Simulation summary

cyclo[C(CH3)(SiCl3)CHCHCHCH]* dissociating to (MeCp)* + SiCl3* on the silicon-terminated HfSi(210) surface (axes b < c < a) by rev-vdW-DF2 (remark: not checked against measurements) → energy change of the surface reaction, each species adsorbed on its own -2.25 eV
polar orthorhombic HfO2 (space group Pca2_1) with 6.25% of the cations replaced by Sc and 3.12% of the anions replaced by H, zero external stress, random alloy modelled by one Hf30Sc2O62H2 SQS by r2SCAN+rVV10 (remark: not checked against measurements) → a-axis length 5.222 Å, unit-cell parameter b 5.016 Å, cell parameter c 5.047 Å